Computed values

- aniline adsorbed on amorphous SiO2 with 4.1 Si-CH3 per nm², coverage 0.69 per nm², intact: RPA+rSE@PBEsol//r2SCAN+rVV10 (remark: not checked against measurements; one small patch, and a learned potential made the glass) adsorption energy (negative if bound) -0.75 eV